DFT results

crystal & symmetry & method & width of hyperbolic range [eV] & mean interband ε2 from 800 to 2500 nm \\
\hline
strontium calcium palladium nitride (SrCa$_{2}$PdN) & No. 123 & r2SCAN & 0.00 & 2.5 \\
Hf2ZrRh & P4/mmm & r2SCAN & 0.00 & 43 \\
intermetallic Mg$_{3}$Rh$_{2}$PdIn$_{3}$ & No. 189 & r2SCAN & 0.00 & 35 \\
intermetallic LaPd$_{2}$Au$_{2}$Zn & No. 65 & r2SCAN & 0.00 & 31 \\
intermetallic LaSc$_{2}$Fe & No. 123 & r2SCAN & 0.00 & 30 \\
La5YCu6 & Immm & r2SCAN & 0.00 & 26 \\
Ca2AuAl & Amm2 & r2SCAN & 0.00 & 26 \\
platinum rhodium telluride (PtRhTe$_{3}$) & No. 166 & r2SCAN+rVV10 & 0.00 & 29 \\
intermetallic La$_{3}$NiIr$_{2}$Zn$_{3}$ & No. 189 & r2SCAN & 0.00 & 41 \\
intermetallic Sr$_{2}$Cu$_{6}$ZnAl & No. 12 & r2SCAN & 0.00 & 44 \\
BaSrPt2Ga4 & Amm2 & r2SCAN & 0.00 & 31 \\
ordered Mg$_{0.5}$Zn$_{0.5}$Ag$_{3}$ & No. 187 & r2SCAN & 0.00 & 24 \\
intermetallic CaHfCu$_{10}$ & No. 47 & r2SCAN & 0.00 & 45 \\
intermetallic Sr$_{5}$Ga$_{6}$ & No. 65 & r2SCAN & 0.00 & 19 \\
intermetallic Sc$_{2}$CuAl$_{3}$ & No. 25 & r2SCAN & 0.00 & 32 \\
RuSn6Bi2 & P-62m & r2SCAN+rVV10 & 0.00 & 62 \\
intermetallic Sr$_{2}$InBi$_{4}$ & No. 115 & r2SCAN+rVV10 & 0.92 & 9.2 \\
La$_{3}$Sb$_{2}$Se & No. 71 & r2SCAN+rVV10 & 0.00 & 0.99 \\
nickel arsenide (Ni$_{4}$As) & No. 87 & r2SCAN & 0.00 & 39 \\
intermetallic Ni$_{5}$ZnGa$_{2}$ & No. 65 & r2SCAN & 0.00 & 62 \\
intermetallic Pd$_{8}$Zn & No. 139 & r2SCAN & 0.00 & 45 \\
yttrium rhodium zinc germanide (Y$_{2}$Rh$_{4}$ZnGe$_{3}$) & No. 115 & r2SCAN & 0.00 & 36 \\
intermetallic Ba$_{3}$In$_{9}$Bi$_{2}$ & No. 71 & r2SCAN & 0.00 & 38 \\
lanthanum rhodium boride (LaRh$_{3}$B$_{2}$) & No. 191 & r2SCAN & 0.00 & 24 \\
intermetallic Sr$_{2}$AgZn$_{6}$Al & No. 12 & r2SCAN & 0.00 & 49 \\
Sc$_{6}$Sb$_{2}$P & No. 189 & r2SCAN & 0.00 & 24 \\
CaPdIn5 & P4/mmm & r2SCAN & 0.00 & 50 \\
intermetallic YRh$_{4}$In$_{6}$ & No. 121 & r2SCAN & 0.00 & 45 \\
intermetallic Zr$_{2}$Pd$_{3}$Al & No. 194 & r2SCAN & 0.00 & 52 \\
intermetallic La$_{2}$Pd$_{4}$AgZn$_{3}$ & No. 115 & r2SCAN & 0.00 & 43 \\
lanthanum nickel platinum antimonide (La$_{2}$Ni$_{4}$PtSb$_{3}$) & No. 115 & r2SCAN & 0.00 & 28 \\
calcium palladium antimonide (Ca$_{3}$Pd$_{2}$Sb$_{4}$) & No. 12 & r2SCAN+rVV10 & 0.00 & 20 \\